formula; symmetry; case; theory; maximum change in position of a host atom [Å]
α-Ge3N4; -; O_i⁰, 28-atom cell; PBEsol; 0.229
TaPtSe4; P-3m1; Pt_i⁰, 24-atom cell; rev-vdW-DF2; 0.375
WNbS2Se2; P3m1; Li_i⁰, 24-atom cell; PBE+D3(BJ); 0.081
InP; -; P_i⁰, 32-atom cell; PBEsol; 0.893
Zn2NCl; P3m1; neutral Cl interstitial, under +2% of biaxial strain in the (0001) plane (on the ordered crystal's own axes), 36-atom cell; PBE+D3(BJ); 2.284
romarchite (SnO); -; H_i⁰, 32-atom cell; PBE+D3(BJ); 0.515
β-LiAl; Fd-3m; neutral Li interstitial, 32-atom cell; PBEsol; 0.747
Ni; R-3m; neutral H interstitial, under +1.6% of biaxial strain in the (111) plane, 27-atom cell; PBE; 0.034
HfZrSn4S8Se4; P1; Sn_i⁰, 36-atom cell; r²SCAN+D3(BJ); 0.344
rock salt SnTe; Fm-3m; Li_i⁰, 32-atom cell; r2SCAN; 0.278
Si; -; Cu_i⁰, 54-atom cell; PBEsol; 0.067
alpha-CsCl; -; Cl_i⁰, 32-atom cell; PBEsol; 0.644